First-principles data

[harmonic transition-state theory on r²SCAN+rVV10//rev-vdW-DF2] reaction HI* + F* → HF* + I* on Ru(0001) precovered with 11.8 O per nm², lateral cell area: 1.02 nm² (remark: the same calculation in rev-vdW-DF2 missed its lab check on clean surfaces' barriers; the barrier may be too low, as DFT didn't follow the whole path; DFT didn't follow the whole path): log10 of the forward rate constant in s⁻¹ (200 °C, per site at unit coverages) = 4.6, log10 of the forward rate constant in s⁻¹ (300 °C, per site at unit coverages) = 6.0, log10 of the forward rate constant in s⁻¹ (400 °C, per site at unit coverages) = 7.0, log10 of the backward rate constant in s⁻¹ (300 °C, per site at unit coverages) = -5.6
[rev-vdW-DF2 on r²SCAN+rVV10 geometries] Si₃₆F₈O₆₈ model of FSG (SiOF) containing 7 atom % F, one Cl2 molecule (remark: not checked against measurements; the glass is a bond-switching model): solution energy at the lowest site (from the free gas, negative if bound, median over 5 cells) = -0.44 eV
[RPBE//r²SCAN+rVV10] clean RuO₂(110), etch step HF(g) → F (on 1 Ru) + H (on 1 O) (HF splitting its H-F bond, starting over Ru and O), A = 1.18 nm² per surface cell (remark: not checked against measurements; its electronic state is in doubt; r2SCAN+rVV10's magnetism here may be an artefact): reaction energy (from the separated reactants to the product) = -1.07 eV
[r²SCAN+rVV10] tetragonal BaTiO₃(001) thin film (space group P4mm) with rhodium (001) top and bottom electrodes shorted together, 17 cation planes thick, ending in BaO, fcc Rh strained to fit the film, abrupt single-domain model, at the interface that the polarization points away from (remark: not checked against measurements): distance from the film's outermost cations to the electrode's first plane = 2.62 Å, buckling of the electrode's first plane = 0.32 Å, Bader charge of the nearer half of the electrode = 0.37 e/nm², mean Bader charge of the film's outermost O = -1.21 e, greatest height of the film's O beyond its outermost cations = 0.38 Å
[r²SCAN molecular dynamics] Si (#227), Si knock-on, coordination 4 Si, 144-atom box, 0 K, recoil angle ≈3° to [-2-1-1] and 59° to a PKA-to-neighbor bond vector, impact parameter b = 0.8 Å for Si 4.4 Å ahead: greatest kinetic energy of any other atom (after a recoil of 6.91 eV) = 2.3 eV, greatest kinetic energy of any other atom (after a recoil of 8.29 eV) = 2.2 eV, greatest kinetic energy of any other atom (after a recoil of 9.95 eV) = 2.8 eV, greatest kinetic energy of any other atom (after a recoil of 10.9 eV) = 3.7 eV, greatest kinetic energy of any other atom (after a recoil of 11.9 eV) = 0.4 eV
[r²SCAN+rVV10//rev-vdW-DF2] reaction cyclo[C(CHC)CCHCHCH]* → cyclo[CCCHCHCH]* + CHC* on Al-terminated RuAl(100) (remark: the same calculation in rev-vdW-DF2 missed its lab check): activation barrier from the adsorbed reactant = 1.21 eV
[RPBE//r²SCAN+rVV10] fluorinated α-Al₂O₃(0001) with 15.3 F/nm², ligand transfer F* + GeCl4 → Cl* + GeFCl3, which hands Cl to a top Al atom (originally bonded to 3 O and 3 F), A = 1.37 nm² per surface cell (remark: not checked against measurements; a surface atom is also pulled from its site; the product has a lower form): reaction energy (from the separated reactants to the separated products) = 2.06 eV, desorption energy of the gaseous product = -0.16 eV
[hybrid DFT (HSE06)] ordered In₀.₁₂₅Al₀.₈₇₅N (#8), Cr_In, alloy with ordered site occupancies: distance from the Cr atom to its nearest neighbour, N (charge +2) = 1.78 Å, displacement of the Cr atom from the lattice site (charge +2) = 0.04 Å, distance from the Cr atom to its nearest neighbour, N (charge +1) = 1.85 Å, displacement of the Cr atom from the lattice site (charge +1) = 0.04 Å, distance from the Cr atom to its nearest neighbour, N (charge 0) = 1.94 Å, displacement of the Cr atom from the lattice site (charge 0) = 0.05 Å